Computed values

hexagonal AlZnV₄C₂ (P-6m2, no. 187), (11-20) face, 7.2-Å-thick slab
functional: HSE06
computed band gap: 0.00 eV